{"formula": "CuAu-type NbIr", "case": "Sb_{Ir} center, substitution level 1/16", "xc": "PBEsol", "remark": "doubtful", "substitution energy [eV]": 0.53}
{"formula": "RbK2SbBr6", "sg": "R3", "case": "Se substituting for Br (site 2 of 2), 1 in 18", "xc": "LDA", "remark": "doubtful: it includes the strain energy of another functional's geometry", "substitution energy [eV]": 2.67}
{"formula": "Ba2Se3", "sg": "I41md", "case": "As substituting for Se (5-fold site), 1 in 18", "xc": "r2SCAN+rVV10", "remark": "doubtful: it includes the strain energy of another functional's geometry", "substitution energy [eV]": 1.62}
{"formula": "InGaSSe", "sg": "P2/m", "case": "Cd substituting for In, 1 in 8", "xc": "HSE06", "remark": "doubtful: it includes the strain energy of another functional's geometry", "substitution energy [eV]": 1.59}
{"formula": "A15 triniobium tin", "case": "Y_{Nb} center, substitution level 1/24", "xc": "HSE06", "substitution energy [eV]": 0.98}
{"formula": "BeCdGeO4", "sg": "I-4", "case": "Pb substituting for Ge, 1 in 5", "xc": "HSE06", "remark": "doubtful: it includes the strain energy of another functional's geometry", "substitution energy [eV]": 4.17}
{"formula": "Nb2TiVO8", "sg": "Imm2", "case": "F substituting for O (site 1 of 4), 1 in 24", "xc": "r2SCAN", "substitution energy [eV]": -0.30}
{"formula": "tetragonal K3CrO8", "sg": "I-42m", "case": "Cs_{K} center (12-fold site), substitution level 1/6", "xc": "PBEsol", "substitution energy [eV]": 0.22}
{"formula": "orthorhombic SrMgZn2F8", "sg": "Cmmm", "case": "Ga_{Zn} center, substitution level 1/8", "xc": "LDA", "remark": "doubtful: it includes the strain energy of another functional's geometry", "substitution energy [eV]": 1.70}
{"formula": "tetragonal Mg2TaPt3", "sg": "P4/mmm", "case": "Cd_{Mg} center, substitution level 1/8", "xc": "r2SCAN+SOC", "substitution energy [eV]": 0.91}
{"formula": "rhombohedral Ta3W2Mo3", "sg": "R-3m", "case": "Nb_{Ta} center, substitution level 1/12", "xc": "PET-MAD-S 1.6 (machine-learned potential)", "substitution energy [eV]": 0.18}
{"formula": "Ga6P5Sb", "sg": "P3m1", "case": "Zn substituting for Ga (site 3 of 6), 1 in 18", "xc": "PET-OMAD-S (machine-learned potential)", "substitution energy [eV]": 0.65}
{"formula": "PtNi2Cu5", "sg": "Pbam", "case": "Ag substituting for Ni, 1 in 8", "xc": "TM", "remark": "doubtful: it includes the strain energy of another functional's geometry", "substitution energy [eV]": 0.39}
{"formula": "cubic TiMnRuAl", "sg": "F-43m", "case": "Co_{Mn} center, substitution level 1/8", "xc": "r2SCAN+rVV10", "remark": "doubtful: it includes the strain energy of another functional's geometry", "substitution energy [eV]": -1.03}
{"formula": "triclinic CuFeBr3I", "sg": "P1", "case": "Se_{Br} center (site 2 of 3), substitution level 1/12", "xc": "r2SCAN+rVV10", "remark": "doubtful: it includes the strain energy of another functional's geometry", "substitution energy [eV]": 1.63}
{"formula": "D022 vanadium trialuminide", "case": "Hg_{Al} center (site 2 of 2), substitution level 1/27", "xc": "r2SCAN", "substitution energy [eV]": 1.42}
{"formula": "hexagonal Ru3Ni", "sg": "P-6m2", "case": "Au_{Ni} center, substitution level 1/9", "xc": "BEEF-vdW", "remark": "doubtful: it includes the strain energy of another functional's geometry", "substitution energy [eV]": 0.58}
{"formula": "trigonal TiMo3Si2C6", "sg": "P3m1", "case": "Nb_{Ti} center, substitution level 1/4", "xc": "LDA", "remark": "doubtful: it includes the strain energy of another functional's geometry", "substitution energy [eV]": 0.90}
{"formula": "tetragonal Zr3Pt5", "sg": "P4/mmm", "case": "Hf_{Zr} center (14-fold site), substitution level 1/12", "xc": "PET-OMat-S (machine-learned potential)", "substitution energy [eV]": -0.14}
{"formula": "monoclinic Hf3Ni2Si4", "sg": "C2/m", "case": "Al_{Si} center (3-fold site), substitution level 1/12", "xc": "LDA", "remark": "doubtful: it includes the strain energy of another functional's geometry", "substitution energy [eV]": 0.75}
{"formula": "Sr2La2O5", "sg": "Cmce", "case": "Hf substituting for La, 1 in 8", "xc": "TM", "remark": "doubtful: it includes the strain energy of another functional's geometry", "substitution energy [eV]": 1.63}
{"formula": "orthorhombic Mg3HgS4", "sg": "Cmmm", "case": "N_{S} center (next to 2 Hg and 4 Mg), substitution level 1/16", "xc": "optPBE-vdW", "remark": "doubtful: it includes the strain energy of another functional's geometry", "substitution energy [eV]": 3.15}
{"formula": "InAuZrTe3", "sg": "P-1", "case": "Hg substituting for In, 1 in 6", "xc": "OFR2", "remark": "doubtful: it includes the strain energy of another functional's geometry", "substitution energy [eV]": 0.28}
{"formula": "rhombohedral Cs3TeO3F3", "sg": "R3", "case": "S_{F} center, substitution level 1/9", "xc": "MS-B86bl", "remark": "doubtful: it includes the strain energy of another functional's geometry", "substitution energy [eV]": 4.26}